Calculated properties

formula	symmetry	functional	result
MgZn4Te5	I-4m2	r2SCAN	mass density 5.185 g/cm^3; nearest-neighbor distance averaged over all atoms 2.667 Å; lattice constant a 4.369 Å; lattice parameter c 31.00 Å; mean bond length between the Te site and its 4 nearest neighbours 2.679 Å
Ba₂CdBi₂	#36	r2SCAN	mass density 6.628 g/cm^3; nearest-neighbor distance averaged over all atoms 3.225 Å; lattice constant a 5.029 Å; lattice parameter b 18.74 Å; lattice parameter c 8.560 Å; average nearest-neighbor distance around Cd (CN = 4) 3.076 Å
Al3Ga2N4As	R3m	r2SCAN	mass density 4.374 g/cm^3; nearest-neighbor distance averaged over all atoms 1.962 Å; lattice constant a 3.076 Å; lattice parameter c 48.85 Å; mean distance between the Al site and its first-shell neighbors 1.886 Å
Al₅N₂PSbAs	#8	PBEsol	mass density 3.951 g/cm^3; nearest-neighbor distance averaged over all atoms 2.122 Å; lattice constant a 20.68 Å; lattice parameter b 3.341 Å; lattice parameter c 4.880 Å; conventional-cell β 103.2 °